Simulation summary

When the reaction [C11H19O2]* + Ru(EtCp)2 → EtCp* + [C11H19O2]Ru(EtCp)* (Ru(EtCp)2 = bis(ethylcyclopentadienyl)ruthenium) at a full inhibitor layer of 2,2,6,6-tetramethyl-3,5-heptanedione (enol) (bound by Hthd → C11H19O2* + ½ H2; 1.7 per nm²) on pristine (100) surface of TiN (1.78 nm² cell, gas at 10 Pa) is calculated with transition-state theory on rev-vdW-DF2//r2SCAN+rVV10 (remark: not checked against measurements; from a constrained structure, not a true saddle; its electronic state is in doubt; with estimated vibrations), the activation energy for reaction out of the adsorbed state from the Arrhenius equation at 250 °C is 6.37 eV, the log10 of the rate constant from the adsorbed state in s⁻¹ at 250 °C is -47.9 and the log10 of the fraction of impinging molecules that react at 250 °C is -61.2.